MACE-MPA-0 (machine-learned potential) gives Cu2CoTi (P4mm) (+1.5% (001) biaxial strain) an E_strain of 3.715 meV/atom and an avg. in-plane stress (+ = tension) of 3.160 GPa. PET-OMat-S (machine-learned potential) predicts that GdNa3Br6 (R3) (+1.5% [0001] uniaxial strain, lateral dimensions fixed) has an E_strain of 0.576 meV/atom and a stress along the uniaxial loading direction (positive for tension) of 0.371 GPa.